Calculated properties

Pt₁₀Zr₇ [#64] by MS2 => magnetic moment per atom 0.00 μB/atom
O₃Rb₂V [#63] by r2SCAN+U => shear modulus μ 29 GPa, Young's modulus (Y) 74 GPa
GeNiO₄Zn [#91], neutral vacant oxygen site by r2SCAN+U => ΔM_tot per vacancy 0.00 μ_B
cubic F₆K₂Mn by r2SCAN+U => ρ 3.06 g/cm³, E_compound − E_competing phases 5 meV/atom; vs lab value: density = 2.891 g/cm³ (cubic, K2PtCl6 type, X-ray diffraction)